We ran LDA on a neutral Nb vacancy (site 2 of 3) in TaNb3N4 in Cm (24-atom cell, from the pure elements) (remark: doubtful: it includes the strain energy of another functional's geometry) and found that its formation energy is 4.1 eV.
We ran rev-vdW-DF2 on neutral Li in an interstitial position (Liᵢ) in Sc₅YN₆ in P3̄m1 (36-atom cell, from the pure elements) (remark: doubtful: it includes the strain energy of another functional's geometry) and found that its formation energy is 2.1 eV.